W₄S₃Se₅ (P3m1), P3m1-ordered, unlike-pair fraction 15%; DFT-LDA (remark: doubtful: it includes the strain energy of another functional's geometry); relative energy taking the P3m1 atomic ordering with 30% unlike-species pairs as zero: 2.064 meV/atom